{"compound": "NiSe2O5", "space_group": "C2/c, #15", "method": "r2SCAN+U+rVV10", "average nickel spin moment with its induced spin polarisation included [Bohr magnetons]": 2}